DFT results

Crystal; Symmetry; Method; C33 [GPa]; C44 [GPa]; VRH Poisson's ratio; Aggregate compressional wave velocity VP [km s⁻¹]; Shear sound speed (polycrystalline) [km s⁻¹]; θD^el [K]
Zr4C2SbS; P-6m2, hexagonal; PBEsol; 283.9; 125.1; 0.268; 6.356; 3.581; 468.2